Simulation summary

Crystal & Space group & Case & Method & Remark & Isotropic ²⁹Si hyperfine coupling a [MHz] & Axial ²⁹Si hyperfine coupling b (A∥ = a + 2b) [MHz] \\
\hline
diamond cubic Si & Fd-3m & Pt on Si's site next to interstitial F, charge 0, spin 1/2, about Cs symmetry, nucleus: Si with 4 Si at 2.36 Å, 5.93 Å from the atom with the most spin, mean of 2 alike & DFT-HSE06 & sensitive to the k-mesh; the isotropic part lacks core polarization & -29.6 & -4.21 \\